Simulation summary

| Crystal | Case | Functional | Remark | ¹⁷O NMR quadrupolar coupling parameter C_Q [MHz] |
|---|---|---|---|---|
| amorphous InGaZnO4 quenched at 3 K/ps | O atom (bonded to 2 In and 1 Zn at 1.86 to 2.10 Å), no defects, quench #8 | LAK on r2SCAN geometries | such values missed their lab check; a learned potential made the glass | 3.99 |